an E-phase TiNiSi(001) slab (10.5 Å thick film) was studied in GGA-PBE, where its density of states within about 0.2 eV of the Fermi level equals 0.829 states/eV per atom.
A sheet of Sn2SeS3 [P-3m1] (2 layers) was studied in LDA, where its ionization potential equals 6.59 eV.
Within GGA-PBEsol, a PdSeS(100) slab [Pca2_1, No. 29] (11.5 Å thick film) is found to have a surface energy of 0.65 J/m².
Within r2SCAN+D4, a sheet of BiSbSe2Te [R3m] (1 layer) is found to have an electron affinity of 4.56 eV.
A 2D form of ZrTiP2Cl2 [Pm, No. 6] (2 layers thick) was studied in rVV10, where its theoretical band gap equals 1.29 eV.
an Ag(11-20) slab [R-3m, No. 166] (7.1 Å thick film) was studied in SCC-DFTB (tight binding), where its density of states within about 0.2 eV of the Fermi level equals 0.385 states/eV per atom.
Zn replacing Si (Zn_Si) (next to 2 Ge and 6 Ni) in ordered NiSi0.75Ge0.25 [Pm, No. 6] (8.33% Zn-doped) was studied in GGA-PBEsol, where its density of states within about 0.4 eV of the Fermi level equals 0.275 states/eV per atom.
ordered HgSe0.4Te0.6 [R3m, No. 160] was studied in Stillinger-Weber (force field), where its elastic constant C44 equals 14.22 GPa.